Computed values

crystal; space group; system; method; theoretical energy gap [eV]
CGe13Si2; P3m1; +1% biaxial strain in the (0001) plane; rMS-RPBEl; 0.00
KBiHf2O6; Amm2; -; WC; 3.51
ordered Sn₀.₅Ge₁.₅Pb₃; Imm2; -; AM05; 0.00
ZnSiCl₆; R3̄; -; HSE06; 3.69